Simulation summary

Compound	Symmetry	Functional	DOS within ~0.2 eV of EF [states/eV per atom]
AlGa2AsSb2	#156	DFT-LDA	0.034